Computed values

Task: estimate the ωB97M-V//ωB97X-D3(BJ) result for gaseous CuMe (name: methylcopper).
Answer: C 2p share of the orbital emptied by vertical ionization 40 %, Cu 4s share of the orbital emptied by vertical ionization 28 %, Cu 3d share of the orbital emptied by vertical ionization 28 % and root-mean-square radius of the orbital emptied by vertical ionization 1.5 Å

Task: estimate the r²SCAN molecular dynamics result for the recoil ejection of Cl from the surface of chlorinated monoclinic HfO2(-111), with 2.3 terminal Cl and 6.9 bridging Cl per nm² (outermost Cl atom with 1 Cl-Hf bond to the surface, 5.187 eV recoil along the outward surface normal, 1.31 nm² cell, 0 K, single trajectory) (remark: the fragment may still share charge with the slab where its flight was stopped).
Answer: force pulling the Cl back (at 9.99 fs) 2.14 eV/Å, force pulling the Cl back (at 21.66 fs) 1.90 eV/Å, force pulling the Cl back (at 35.19 fs) 1.44 eV/Å, force pulling the Cl back (at 48.19 fs) 1.08 eV/Å and force pulling the Cl back (at 65.8 fs) 0.63 eV/Å